DFT results

La4PSb2As [#65] / DFT-LDA (remark: doubtful: it includes the strain energy of another functional's geometry) / energy of mixing from La4PAs3 and La4PSb3 in the Cmmm structure: 45.74 meV/atom